DFT results

the gas-phase dissociative ionization e⁻ + WCl3 → WCl2⁺ + Cl + 2 e⁻ was studied in ωB97M-V//ωB97X-D3(BJ) (remark: not checked against measurements), where its thermochemical threshold at 0 K equals 12.50 eV.
A Cl atom (in Cl2P; bonded to P, and to Ir of the surface) of reacted PCl3 (split into Cl2P (on Ir and O) and Cl (on Ir)) on 0.25 ML O(fcc)/Ir(111)-(2×2) (at a coverage of 0.98/nm²) was studied in r²SCAN ΔSCF on r²SCAN+rVV10 geometries (remark: its lab check passed, but had no case like this; other products may be lower), where its Fermi-referenced Cl 2p3/2 XPS binding energy calibrated to a single measured peak equals 198.87 eV.